First-principles data

Within r2SCAN+rVV10, a freestanding HfO2 membrane with (111) faces and 2 cation layers, derived from the polar oIII polymorph (Pca2_1) (polar axis [001], (1×2) surface cell of 90 Å², 1 O²⁻ per cell transferred from the P− to the P+ surface, signs refer to the as-cut polarization) (remark: not checked against measurements; the film left that phase as it relaxed, and what it became depends on the search) is found to have an excess stress per face along the cell's 7.11 Å edge (positive if tensile) of 3.16 N/m, an excess stress per face perpendicular to the cell's 7.11 Å edge (positive if tensile) of 2.16 N/m and a magnitude of the shear excess stress per face along the cell's 7.11 Å edge of 0.89 N/m.